First-principles data

| formula | space group | functional | shortest Ni–neighbor distance in the first coordination shell [angstrom] | largest Ni–ligand distance in the first coordination shell [angstrom] |
|---|---|---|---|---|
| Ni4GeSi3 | Pm, #6 | DFT (LDA) | 2.234 | 2.717 |